Calculated properties

We ran PBEsol ΔSCF on HSE06 geometries on a Si atom (bonded to 2 Si at 2.35 to 2.41 Å and 1 Ge at 2.40 Å; 2.1 Å from the defect's centre; 6.2 Å into the Si0.5Ge0.5 from the interface) at a Ge vacancy (charge -1; spin moment 1 μB; 4.9 Å into the Si0.5Ge0.5 from the interface) in a stack of coherent Si0.5Ge0.5/Si(001) heterostructure with Si0.5Ge0.5 strained to the substrate (remark: atoms' shifts narrowly missed their lab check; one small model of the interface; the frozen core made Si's shifts 12% too large in test molecules) and found that its initial-state component of the Si 2p binding-energy shift, referenced to the average peak position inside the pristine Si0.5Ge0.5 is -0.28 eV and its core-hole relaxation part of the Si 2p chemical shift with respect to the mean line inside the defect-free Si0.5Ge0.5 is -0.39 eV.